First-principles data

compound  space group  system  functional  remark  surface energy per unit area [J m-2]
(010) orthorhombic Ir5 Ta1 surface  Cmmm, orthorhombic  5.8 Å thick film  hybrid DFT (HSE06)  doubtful: it includes the strain energy of another functional's geometry  2.95
(101) tetragonal In3 La5 surface  I4/mcm, tetragonal  11.0 Å thick film  DFT (r2SCAN)  -  0.83
(10-10) hexagonal Ga1 La6 Sb2 surface  P-62m, hexagonal  22.1 Å thick film  hybrid DFT (HSE06)  doubtful: it includes the strain energy of another functional's geometry  0.75
cubic HfB12 (hafnium dodecaboride)  Fm-3m, cubic  (001) face, 7.3 Å thick film  DFT (r2SCAN)  -  4.01
(100) triclinic Cl2 Li1 surface  P-1, triclinic  14.0 Å thick film  SG4  doubtful: it includes the strain energy of another functional's geometry  0.09
(100) orthorhombic C1 Ge1 Si1 Sn1 surface  Pmm2, orthorhombic  16.2 Å thick film  r²SCAN+SOC  doubtful: it includes the strain energy of another functional's geometry  0.62
(11-20) hexagonal Ga1 La1 Ni1 surface  P63/mmc, hexagonal  6.4 Å thick film  HSEsol  doubtful: it includes the strain energy of another functional's geometry  1.32
(010) orthorhombic Al1 Co1 Nb1 surface  Pnma, orthorhombic  7.7 Å thick film  HSEsol  doubtful: it includes the strain energy of another functional's geometry  2.40
(100) orthorhombic Ir1 Y3 surface  Pnma, orthorhombic  10.7 Å thick film  PET-OMAD-S (machine-learned potential)  -  1.23
Mg3Hf2TaN6  C2/m  (100) surface, 13.3 Å film  DFT-PBEsol  -  1.33
(11-20) trigonal Au1 Pt2 Zn7 surface  P3m1, trigonal  4.3 Å thick film  r²SCAN+D3(BJ)-ATM+SOC  doubtful: it includes the strain energy of another functional's geometry  1.09
(100) layered antiperovskite Na4OI2 surface  -  4.6 Å thick film  DFT-PBEsol  -  0.26
(100) monoclinic Hf1 N2 Ti1 surface  C2/m, monoclinic  4.6 Å thick film  DFT-PBEsol  -  3.06
(100) tetragonal Cs1 H4 K1 Pd1 surface  I-4m2, tetragonal  9.1 Å thick film  DFT (r2SCAN)  -  0.16
(010) orthorhombic Ge2 Pt1 Rh1 surface  Pmn21, orthorhombic  5.5 Å thick film  PET-OMat-S (machine-learned potential)  -  1.57
(10-10) hexagonal Al3 Rh1 Sc3 Si2 surface  P-62m, hexagonal  17.1 Å thick film  DFT (r2SCAN)  -  1.54
(110) tetragonal Pt3 Rh5 surface  P4/mmm, tetragonal  7.7 Å thick film  hybrid DFT (HSE06)  doubtful: it includes the strain energy of another functional's geometry  2.42
(110) triclinic Cl2 I1 Rb1 Sn1 surface  P-1, triclinic  9.2 Å thick film  DFT-PBEsol  -  0.09
monoclinic K2OsBr6 (potassium hexabromoosmate(IV))  C2/m, monoclinic  (001) face, 17.8 Å thick film  HSE12  doubtful: it includes the strain energy of another functional's geometry  0.05
(010) monoclinic F8 Ga2 Ti1 surface  C2/m, monoclinic  10.3 Å thick film  DFT (LDA)  doubtful: it includes the strain energy of another functional's geometry  0.57
(11-20) rhombohedral Co1 Fe2 Ni1 surface  R3m, rhombohedral  7.4 Å thick film  r²SCAN+rVV10  doubtful: it includes the strain energy of another functional's geometry  2.63
(100) orthorhombic Hg1 Mg1 Se2 surface  Pna21, orthorhombic  3.7 Å thick film  PET-MAD-S 1.6+D3(BJ) (machine-learned potential)  -  0.37
(110) tetragonal Co5 Fe1 surface  P4/mmm, tetragonal  10.4 Å thick film  DFT-PBEsol  -  2.95
(101) tetragonal Ru5 Sc1 V4 surface  P4/mmm, tetragonal  11.8 Å thick film  DFT (r2SCAN)  -  2.67